Calculated properties

Task: estimate the r2SCAN result for PdAgZnGa (space group F-43m, #216).
Answer: Ag–Zn nearest-neighbor distance 2.69 Å, Pd–Ga nearest-neighbor distance 2.69 Å and Pd–Zn nearest-neighbor distance 2.69 Å

Q: What does r2SCAN+rVV10 give for AgPaI<sub>6</sub> (space group C2/m, #12)?
A: The formation energy per atom is -0.8 eV per atom.

Task: estimate the HSE06 result for Na<sub>3</sub>Np<sub>2</sub>ZrS<sub>6</sub> (space group C2/m, #12).
Answer: computed band gap 0.2 eV

Task: estimate the r2SCAN result for FeGeSi<sub>30</sub> (space group P1, #1).
Answer: DOS effective mass m<sub>d</sub>* of the conduction band 3.2 m0, 300 K effective density of conduction-band states N<sub>C</sub> 1.5e+20 cm⁻³, energy difference between the first and second conduction bands 0.03 eV, hole effective mass m<sub>h</sub>* 0.37 m0, m*<sub>DOS</sub>,h 0.78 m0 and VB effective density of states at 300 K 1.7e+19 cm⁻³

Q: What does r2SCAN give for ScTiTaO6 (space group P42nm)?
A: The modulus of rigidity (G) is 104 GPa, the elastic modulus (E) is 269 GPa, the Poisson's ratio σ is 0.29, the volumetric mass density is 6.02 g cm⁻³, the bulk modulus of elasticity is 204 GPa and the A<sub>U</sub> is 1.6.

Q: What does r2SCAN give for Zr<sub>2</sub>PdGa<sub>3</sub> (space group P6<sub>3</sub>/mmc, #194)?
A: The 4d orbital population per Zr atom (occupied states) is 3.1, the DOS-weighted average of E − E<sub>F</sub> over occupied Zr 4d states is -1.84 eV, the 4d orbital population per Pd atom (occupied states) is 9.2, the DOS-weighted average of E − E<sub>F</sub> over occupied Pd 4d states is -3.74 eV, the 4s orbital population per Ga atom (occupied states) is 1.0 and the DOS-weighted average of E − E<sub>F</sub> over occupied Ga 4s states is -7.19 eV.

Q: What does r2SCAN give for Zr5Fe3 (space group P4/mmm)?
A: The ε<sub>1</sub> at 633 nm is -2.7 and the imaginary relative permittivity (2nk) at 633 nm is 23.

Q: What does r2SCAN+rVV10 give for C<sub>15</sub>H<sub>15</sub>F<sub>3</sub>N<sub>4</sub>O<sub>2</sub> (space group P-1, #2)?
A: The computed band gap is 2.7 eV.

Task: estimate the r2SCAN result for MgNi2Ga3 (space group Cmcm).
Answer: volume 15 Å^3/atom

Q: What does r2SCAN give for Ba3In4O9 (space group R32)?
A: The electron effective mass is 0.28 m0.

Task: estimate the r2SCAN result for La<sub>2</sub>Rh<sub>4</sub>ZnGa<sub>3</sub> (space group P-4m2, #115).
Answer: color coordinate L* 80, color coordinate a* -3, CIELAB b* (+ yellow, − blue) 1 and C* 4

Task: estimate the r2SCAN result for zirconium nitride fluoride (space group R-3m, #166).
Answer: formation energy per atom -2.8 eV per atom

Q: What does r2SCAN give for AgRu3O12 (space group R3c)?
A: The 4d orbital population per Ag atom (occupied states) is 9.6, the centroid of the occupied Ag 4d PDOS (E<sub>VBM</sub> = 0) is -3.08 eV, the 4d orbital population per Ru atom (occupied states) is 5.1, the centroid of the occupied Ru 4d PDOS (E<sub>VBM</sub> = 0) is -7.46 eV, the 2p orbital population per O atom (occupied states) is 4.5 and the centroid of the occupied O 2p PDOS (E<sub>VBM</sub> = 0) is -4.55 eV.

Q: What does r2SCAN+rVV10 give for Y<sub>2</sub>PtTe (space group R-3m, #166)?
A: The Y–Pt nearest-neighbor distance is 2.84 Å and the Y–Te nearest-neighbor distance is 3.17 Å.

Task: estimate the r2SCAN result for BaLaNi<sub>2</sub>As<sub>2</sub> (space group P-3m1, #164).
Answer: volume 22 Å^3/atom

Task: estimate the r2SCAN result for strontium hexahydroxozincate (space group P2<sub>1</sub>/c, #14).
Answer: modulus of rigidity (G) 32.8 GPa, elastic modulus (E) 83.4 GPa, Poisson's ratio σ 0.27, volumetric mass density 3.98 g cm⁻³, bulk modulus of elasticity 60.6 GPa and A<sub>U</sub> 0.24

Task: estimate the r2SCAN result for Y2ScAl3 (space group P4/mmm).
Answer: zz component of the Y electric-field-gradient tensor in its principal axis system -1.00 ×10²¹ V/m², Y-site field-gradient asymmetry parameter 0.00, zz component of the Sc electric-field-gradient tensor in its principal axis system 0.60 ×10²¹ V/m², Sc-site field-gradient asymmetry parameter 0.00, Sc quadrupolar coupling constant C<sub>Q</sub> (absolute value) 3.17 MHz and highest Sc NQR frequency 0.679 MHz

Task: estimate the r2SCAN result for LaY<sub>4</sub>Al<sub>2</sub> (space group R-3m, #166).
Answer: unscreened Drude plasma energy 2.19 eV, lowest of the three principal unscreened plasma energies 1.89 eV, first (lowest) plasmon energy 12.14 eV, solar-weighted absorptance of an optically thick sample 43 %, visible light transmittance of a 10 nm film 20 % and spectral width of the hyperbolic regime 0.00 eV

Task: estimate the HSE06 result for CaCu<sub>2</sub>GeSe<sub>4</sub> (space group I-42m, #121).
Answer: computed E<sub>g</sub>^dir 1.82 eV and bandgap calculated with spin–orbit coupling (SOC) 1.77 eV

Q: What does r2SCAN give for YSc<sub>2</sub>ZrO (space group P4/mmm, #123)?
A: The magnetization M is 0.2 μ_B/atom.

Task: estimate the r2SCAN result for AcHS (space group P6<sub>3</sub>/mmc, #194).
Answer: Ac–H nearest-neighbor distance 2.44 Å and Ac–S nearest-neighbor distance 3.14 Å

Task: estimate the r2SCAN result for hexagonal CeCu2Al3 (space group P6/mmm, no. 191).
Answer: Drude plasma frequency 3.94 eV, root-mean-square Fermi velocity 5.28 ×10⁵ m/s, resistivity–mean free path product (ρλ) 18.1 ×10⁻¹⁶ Ω m², ħω_p,min 3.62 eV, largest principal plasma frequency 4.09 eV and ρλ product along the best axis 16.5 ×10⁻¹⁶ Ω m²

Q: What does r2SCAN give for CaMg<sub>2</sub>F<sub>6</sub> (space group C2/m, #12)?
A: The valence-band hole effective mass at an angle of 14° to the reciprocal axis a* is 8.3 m0, the m*<sub>h</sub>,b is 16 m0 and the m<sub>h</sub> at 14° to [001] is 23 m0.

Task: estimate the r2SCAN result for YAgIn<sub>3</sub> (space group I4mm, #107).
Answer: Ag–In nearest-neighbor distance 2.60 Å and Y–In nearest-neighbor distance 3.39 Å

Task: estimate the r2SCAN result for TaAlB<sub>4</sub> (space group P6/mmm, #191).
Answer: unscreened Drude plasma energy 4.88 eV, lowest of the three principal unscreened plasma energies 4.29 eV, solar-weighted absorptance of an optically thick sample 46 %, visible light transmittance of a 10 nm film 20 %, spectral width of the hyperbolic regime 0.00 eV and mean ε2 over 800–2500 nm (interband only, no Drude term) 21

Q: What does r2SCAN+rVV10 give for CsPb2PdBr8 (space group P-1)?
A: The energy above the hull (EAH) is 51 meV atom⁻¹, the cohesive energy is 2.91 eV per atom, the volumetric mass density is 5.61 g cm⁻³ and the formation energy per atom including spin-orbit coupling is -0.926 eV per atom.

Task: estimate the r2SCAN+rVV10 result for Y3SbAs2 (space group P-3m1).
Answer: average Bader volume of Y 15.9 Å³, average Bader volume of Sb 39.9 Å³ and average Bader volume of As 34.3 Å³

Task: estimate the r2SCAN result for NiPdPtGa (space group F-43m).
Answer: average Bader volume of Ni 10.5 Å³, average Bader volume of Pd 15.2 Å³, average Bader volume of Pt 18.2 Å³ and average Bader volume of Ga 10.6 Å³

Task: estimate the r2SCAN result for Au4SnBi (space group F-43m).
Answer: formation energy per atom 0.0 eV per atom

Task: estimate the r2SCAN result for MgPt2In2 (space group Pmmn).
Answer: color coordinate L* 84, color coordinate a* 0.00, CIELAB b* (+ yellow, − blue) 20 and C* 20

Q: What does r2SCAN give for MgNi3Zn2 (space group P4/mmm)?
A: The computed band gap is 0.0 eV.

Task: estimate the HSE06 result for MnAlW<sub>2</sub>O<sub>8</sub> (space group P-1, #2).
Answer: computed E<sub>g</sub>^dir 1.04 eV